We ran DFT-LDA on triclinic Ag4Mg2Ge2Te7S [P1] (remark: doubtful: it includes the strain energy of another functional's geometry) and found that its mixing energy relative to Ag2MgGeS4 and Ag2MgGeTe4 in the Ama2 structure is 9.753 meV atom⁻¹.